Calculated properties

Q: What does r2SCAN+rVV10 give for a regular Si-O bond near the interface of HfO2/nitrided SiO2 on Si(001) (1.4 Å into the amorphous SiO2 from interface 2, the first interface of SiO2 with HfO2, total charge 0, reaction: Si-O + H2 → Si-H + H-O) (remark: one path at one site in one model; an end point may not be fully relaxed; the path dips below its start; the reactants have a lower arrangement; not checked against measurements)?
A: The activation energy of the forward reaction is 2.09 eV and the total-energy change from initial to final state is 1.57 eV.

Task: estimate the binary-encounter-Bethe (BEB) theory on G0W0 levels//ωB97X-D3(BJ) result for gaseous Rh(hfac)(CO) (name: carbonyl(hexafluoroacetylacetonato)rhodium) (remark: not checked against measurements).
Answer: total electron-impact ionization cross section at 70 eV 26.3 Å², total electron-impact ionization cross section at 100 eV 27.4 Å², total electron-impact ionization cross section at 200 eV 24.1 Å², total electron-impact ionization cross section at 500 eV 15.4 Å² and total electron-impact ionization cross section at 1000 eV 9.70 Å²

Task: estimate the PBEsol on r2SCAN geometries result for an Ag dopant on a Si site (Ag_Si) in titanium disilicide (TiSi₂) in Cmcm (lowest-energy inequivalent site) (remark: not checked against measurements).
Answer: Ag impurity formation energy, referenced to bulk Ag and bulk Si 0.90 eV

Q: What does transition-state theory on RPBE with PBEsol's prefactor give for an isolated Hf adatom on W(211) (remark: the same calculation in r2SCAN+rVV10 missed its lab check on barriers)?
A: The rate constant k_hop(25 °C) per path, second easiest direction is 1.2e-32 s⁻¹, the rate constant k_hop(100 °C) per path, second easiest direction is 1e-23 s⁻¹, the rate constant k_hop(250 °C) per path, second easiest direction is 1.5e-13 s⁻¹ and the rate constant k_hop(400 °C) per path, second easiest direction is 6.6e-08 s⁻¹.

Task: estimate the ωB97M-V/SMD//B3LYP-D4 with no outer waters and a literature proton hydration energy result for [Bi(NH₂OH)(H₂O)₇]3+ = [Bi(NH₂OH)(OH)(H₂O)₆]2+ + H+ (aqueous) (ligand, in any protonation state: hydroxylamine) (remark: this method missed its lab check; the method's mean absolute error on like measurements is 4.1 log units).
Answer: acid dissociation constant (pKa) at 25 °C -0.2 and ΔrG° at 25 °C -1.0 kJ/mol

Q: What does optB88-vdW on rev-vdW-DF2 geometries give for an ordered monolayer of the thiol C11H24S (R-SH → RS* + ½ H2, R = undecyl) on clean RuAl(110) (molecular coverage 3.19 nm⁻², 2 per periodic cell) (remark: not checked against measurements; r2SCAN+rVV10's magnetism here may be an artefact; noisy by about 0.05 eV)?
A: The WF of the uncoated surface is 4.92 eV.

Q: What does GGA-PBEsol give for the band of the scissor of NH2 bonded to two Hf (2 modes per cell) at the reacting site before the step N-H* + MoO2Cl2 → N-MoO2Cl* + HCl on m-HfO₂(001), aminated, with bridging NH₂ and bridging OH densities of 3.8 and 3.8 per nm² respectively (cell area 1.1 nm²) (remark: not checked against measurements; rough, from few k-points)?
A: The infrared intensity per cell, sum of the two in-plane polarizations is 3.2 km/mol.

Task: estimate the r2SCAN+rVV10 result for Zr on the Hf sublattice at the 180° domain boundary on (010) in polar orthorhombic HfO₂ (Pca2_1, No. 29) (tetragonal pattern maintained, polar layers aligned, -2% biaxial strain orthogonal to the polar axis, defect charge q = 0, located at (0, 0, 0) of the non-polar parent cell, one defect per 52 Å² of wall, oxygen staying within its cation tetrahedron as the wall moves) (remark: not checked against measurements).
Answer: domain-wall step barrier through the defect, easier direction 0.117 eV, energy barrier for the domain wall to step through the defect in the harder direction 0.165 eV, Ea for domain-wall motion past the defect (overall, easy direction) 0.203 eV, overall DW propagation barrier across the defect site (harder direction) 0.209 eV and intrinsic domain-wall motion barrier (no defect) for the same wall area 0.163 eV